DFT results

[GGA-PBEsol] Ruddlesden-Popper Sr₃Ti₂O₇ with 2 Sr replaced by Ba per 2 formula units, minimum-energy arrangement found, unstressed, space group I4/mmm, Ruddlesden-Popper parent axes a ≤ b (remark: the same calculation in r2SCAN+rVV10 missed its lab check): soft-mode fraction of the ionic dielectric constant along a = 0.97, soft-mode dielectric strength normalised to the sum over all polar phonons (E ∥ b) = 0.97